Simulation summary

CdSnS2 [Amm2] | TASK | mean density of states in a window of roughly ±0.2 eV centred on EF: 0.054 states/eV per atom
Zr4BN3 [Pm-3m] | HSE | mean density of states in a window of roughly ±0.2 eV centred on EF: 0.271 states/eV per atom
MoAg4 [I4/m] | r²SCAN | mean density of states in a window of roughly ±0.2 eV centred on EF: 0.451 states/eV per atom | spin polarization near EF: 7.90 % | highest spin magnetic moment among all atomic sites: 2.698 μ_B
Fe-Co-Pt compound FeCoPt [P6_3/mmc], at 1.5 GPa | mBEEF | mean density of states in a window of roughly ±0.2 eV centred on EF: 0.291 states/eV per atom | spin polarization near EF: -3.77 % | highest spin magnetic moment among all atomic sites: 3.054 μ_B
Ir-Ag-Cu compound Ir4AgCu [Amm2], +2.4% uniaxial strain along [010] | vdW-DF2 | mean density of states in a window of roughly ±0.2 eV centred on EF: 1.284 states/eV per atom
Re3Se4Te2 [P3m1], at 3 GPa | MS1 | mean density of states in a window of roughly ±0.2 eV centred on EF: 0.874 states/eV per atom
Cr2Fe5Pd3 [P2/m] | optB86b-vdW (remark: doubtful) | mean density of states in a window of roughly ±0.2 eV centred on EF: 1.019 states/eV per atom | spin polarization near EF: -20.48 % | highest spin magnetic moment among all atomic sites: 2.773 μ_B
Pt-Cd-Al compound Pt6CdAl [P4/mmm] | HSEsol | mean density of states in a window of roughly ±0.2 eV centred on EF: 0.547 states/eV per atom